the reaction AlH2(CH3O)* → AlH(CH3O)* + H* on Al-terminated D023-ZrAl3(110) was studied in r2SCAN+rVV10//rev-vdW-DF2 (remark: this method puts whole depositions too far uphill), where its reaction energy (each species adsorbed separately) equals 0.16 eV. the reaction cyclo[C(CHCH2)CCHCHCH]* → cyclo[C(CHCH2)CCCHCH]* + H* on Al-terminated NiAl(100) was studied in RPBE//rev-vdW-DF2 (remark: not checked against measurements), where its reaction energy (each species adsorbed separately) equals 0.11 eV.